Computed values

| formula | space group | case | theory | remark | result |
|---|---|---|---|---|---|
| Sr2PbSnO6 | P21/c | (010) surface, 11.8 Å film | hybrid DFT (HSE06) | - | average nearest-neighbour interatomic distance 2.126 Å; vertical distance between the film's topmost and bottommost nuclei 10.92 Å; smallest interatomic separation 1.942 Å |
| SnHg3Se4 | I-42m, no. 121 | - | DFT (PBEsol) | - | average volume per atom 30.9 Å³/atom |
| barium chromate | I41/amd, no. 141 | strontium dopant on a barium site, 1 in 6 | DFT (r2SCAN) | - | cell parameter a 7.837 Å; unit cell dimension c 6.807 Å; average nearest-neighbor distance at the 8-coordinate dopant site 2.658 Å; relative variation of the volume per atom -1.926 % |
| BiSbSe3 | Pmn21 | sheet, 1 layer | r2SCAN+D3(BJ) | - | CBM effective mass 0.16 mₑ |
| AuCoS2 | P63/mmc, no. 194 | lead dopant on a cobalt site, 1 in 8 | DFT (r2SCAN) | - | ΔE_sub 2.92 eV |
| InGaAsSb | P2221, no. 17 | (1 1 0) facet, 4.3 Å film | HSE12+SOC | - | theoretical smallest direct gap 1.990 eV |
| Sc3CoGa3Ge2 | P31m | Al substituting for Ge, 1 in 6 | DFT (PBEsol) | - | ΔE_sub 0.82 eV |
| 2H delafossite silver aluminate | - | (10-10) facet, 10.0 Å film | DFT (PBEsol) | - | specific surface energy 1.00 J/m2 |
| Y2Pt8P | Cm, no. 8 | neutral missing platinum atom (site 2 of 5), 33-atom cell, from the pure elements | optB88-vdW | doubtful: it includes the strain energy of another functional's geometry | formation energy 1.50 eV |
| cesium tetrabromogallate | Pnma, no. 62 | neutral missing cesium atom, 24-atom cell, from the pure elements | BEEF-vdW | doubtful: it includes the strain energy of another functional's geometry | formation energy 5.23 eV |
| trivanadium tetrasulfide | C2/m, no. 12 | - | DFT (r2SCAN) | - | theoretical VBM–CBM gap 0.00 eV |
| Mg2HfTiN4 | P2/m, no. 10 | neutral missing magnesium atom (site 1 of 2), 32-atom cell | DFT (PBEsol) | doubtful | total spin magnetic moment of the cell 0.142 Bohr magnetons; largest local magnetic moment (spin contribution) 0.017 Bohr magnetons |